{"compound": "YIn₂AlO₆", "space_group": "R3", "method": "PBEsol", "electron effective mass [m_e]": 0.30}
{"compound": "Mg₂PbO₄", "space_group": "Fd3̄m", "method": "PBE+D3(BJ)", "electron effective mass [m_e]": 0.17}
{"compound": "Ni2Cl3Br", "space_group": "C2/m", "method": "LDA", "remark": "doubtful: the gap is so narrow that the bands may be inverted", "electron effective mass [m_e]": 1.02}
{"compound": "Sn₂GeZnO₄", "space_group": "Pm", "system": "two-dimensional (2D) nanosheet, number of layers: 2", "method": "vdW-DF-cx", "electron effective mass [m_e]": 0.98}
{"compound": "W₂S₃Te", "space_group": "Pmc2₁", "system": "two-dimensional (2D) nanosheet, layer count 1", "method": "vdW-DF-C09", "electron effective mass [m_e]": 0.42}
{"compound": "Cu₂InGaW₄O₁₆", "space_group": "C2", "method": "PBEsol", "remark": "doubtful", "electron effective mass [m_e]": 1.70}
{"compound": "YScInN₃", "space_group": "P3m1", "method": "PBEsol", "electron effective mass [m_e]": 0.47}
{"compound": "SbBiSeTe₂", "space_group": "R3m", "system": "two-dimensional (2D) nanosheet, layer count 1", "method": "PBE+D3(BJ)", "electron effective mass [m_e]": 0.10}
{"compound": "PbSnI₆", "space_group": "R3", "method": "PBE+D3(BJ)", "electron effective mass [m_e]": 0.89}
{"compound": "Zr₂SnGeO₈", "space_group": "Immm", "method": "SCAN", "electron effective mass [m_e]": 0.40}
{"compound": "Cs₃Cu₂AuZr₃N₆", "space_group": "C222", "method": "PBE", "remark": "doubtful: the gap is so narrow that the bands may be inverted", "electron effective mass [m_e]": 0.26}
{"compound": "MgCdZn₂Si₂O₈", "space_group": "C2/m", "method": "PBE+D3(BJ)", "electron effective mass [m_e]": 0.31}
{"compound": "Sb₂S₃", "space_group": "R3̄m", "system": "two-dimensional (2D) nanosheet, number of layers: 2", "method": "rev-vdW-DF2", "electron effective mass [m_e]": 0.15}
{"compound": "In9AlGa2Se12", "space_group": "P31m", "method": "PBE+D3(BJ)", "electron effective mass [m_e]": 0.09}
{"compound": "SnGeSeTe", "space_group": "Pmc2₁", "method": "rev-vdW-DF2", "remark": "doubtful", "electron effective mass [m_e]": 0.17}
{"compound": "Cu₄Zn₂HfTiSe₈", "space_group": "C2", "method": "PBE", "electron effective mass [m_e]": 0.80}
{"compound": "Hf₂ZrS₄Se₂", "space_group": "C2/m", "system": "two-dimensional (2D) nanosheet, layer count 1", "method": "PBE+D3(BJ)", "remark": "doubtful", "electron effective mass [m_e]": 0.41}
{"compound": "HfZrSe4", "space_group": "P21/m", "system": "sheet, 1 layer", "method": "LDA", "remark": "doubtful", "electron effective mass [m_e]": 0.33}
{"compound": "BiSb5Se2Te7", "space_group": "Cm", "system": "sheet, 1 layer", "method": "r2SCAN+rVV10", "electron effective mass [m_e]": 0.13}
{"compound": "In4Ga2TeSe5", "space_group": "Cm", "method": "r2SCAN+rVV10", "electron effective mass [m_e]": 0.12}
{"compound": "AlInGa₂P₃As", "space_group": "Pm", "method": "LDA", "remark": "doubtful", "electron effective mass [m_e]": 0.13}
{"compound": "HfZrSn₂S₈", "space_group": "C222", "method": "PBEsol", "electron effective mass [m_e]": 0.65}
{"compound": "HfPtSSe₃", "space_group": "Cm", "method": "LDA", "remark": "doubtful: the gap is so narrow that the bands may be inverted", "electron effective mass [m_e]": 0.46}
{"compound": "W₂MoS₃Se₃", "space_group": "Cm", "method": "r2SCAN+rVV10", "remark": "doubtful", "electron effective mass [m_e]": 0.54}
{"compound": "Na₈Tl₂ClF₇Br₂", "space_group": "Pm", "method": "PBEsol", "electron effective mass [m_e]": 0.73}
{"compound": "GeSiS₄", "space_group": "I4̄", "method": "PBE", "electron effective mass [m_e]": 0.96}
{"compound": "Cs₂SiF₆", "space_group": "Fm3̄m", "method": "r2SCAN", "electron effective mass [m_e]": 0.52}
{"compound": "Sn3S2Se4", "space_group": "C2/m", "system": "sheet, 1 layer", "method": "r2SCAN", "remark": "doubtful", "electron effective mass [m_e]": 0.34}
{"compound": "InGaSSe", "space_group": "R3m", "method": "r2SCAN+D3(BJ)", "electron effective mass [m_e]": 0.14}
{"compound": "wurtzite-stannite Cu₂MnSiS₄", "method": "r2SCAN", "electron effective mass [m_e]": 1.16}
{"compound": "AlIn5P3As3", "space_group": "Pm", "method": "PBEsol", "electron effective mass [m_e]": 0.03}
{"compound": "In₆AlGaN₈", "space_group": "Cm", "method": "r2SCAN", "electron effective mass [m_e]": 0.08}